Calculated properties

| Crystal | Space group | System | Theory | Result |
|---|---|---|---|---|
| rhombohedral Sc4Ag2CuAl intermetallic | R-3m | - | MS-PBEl | electronic density of states near the Fermi level (within about 0.2 eV) 0.700 states/eV per atom |
| tetragonal Hf4WN4 (hafnium tungsten nitride) | I4/m | +3.6% biaxial strain parallel to (100), zero out-of-plane strain | PBEsol | electronic density of states near the Fermi level (within about 0.2 eV) 0.219 states/eV per atom; E_strain 57.08 meV atom⁻¹; mean in-plane stress (negative in compression) 19.31 GPa |
| monoclinic PtFe4Ni3 intermetallic | C2 | +4.5% strain along [100], no Poisson relaxation | PBEsol | electronic density of states near the Fermi level (within about 0.2 eV) 0.961 states/eV per atom; spin polarization P close to the Fermi level -61.08 %; maximum site-projected spin moment 2.745 μ_B; E_strain 24.23 meV atom⁻¹; uniaxial stress (+ tensile, − compressive) 13.70 GPa |
| trigonal Co2PtNi3 intermetallic | P3m1 | -3.6% biaxial strain parallel to (0001), zero out-of-plane strain | WC | electronic density of states near the Fermi level (within about 0.2 eV) 1.116 states/eV per atom; spin polarization P close to the Fermi level -68.53 %; maximum site-projected spin moment 1.717 μ_B; E_strain 61.98 meV atom⁻¹; mean in-plane stress (negative in compression) -26.18 GPa |